Computed values

Formula & System & Theory & Remark & Lower-limit uptake-rate ratio of hydrogen-passivated silicon to SiO$_{2}$ at 350 °C (log10 scale) & Upper limit of the log10 uptake rate ratio, H-terminated Si vs. SiO$_{2}$, at 350 °C \\
\hline
H/Si(100)-(2×1) (1 H per dimer atom) vs a-SiO$_{2}$ (OH density 4.1 nm⁻²) & initial uptake of tricarbonyl(trimethylenemethane)ruthenium after the inhibitor trimethoxy(propyl)silane (100 Pa; a layer with a one-molecule gap in each cell wherever it stays), precursor at 10 Pa & transition-state theory on ωB97M-V//r2SCAN+rVV10 (no better than guessing on published processes) & r2SCAN+rVV10 missed its lab check on sticking probabilities; first steps on ideal surfaces, not a film's selectivity; one patch of a glass that a learned potential made; the limits are for a further step that takes 1 s or no time; the reference surface relaxed to a lower form; the slab has a lower form; this approach missed its lab check on selectivity; uptake on H-terminated Si is rough & -6.3 & -3.5 \\